* Ti2W5 in Fmmm, under uniaxial strain of -1% in the [100] direction: DFT-PBEsol V/N 15.6 Å³/atom
* V6PtPd in Pm-3, +1.5% (001) biaxial strain, out-of-plane dimension fixed: MACE-MPA-0 (machine-learned potential) E_strained − E_unstrained 7.561 meV/atom, mean in-plane stress σ∥ (positive = tensile) 5.588 GPa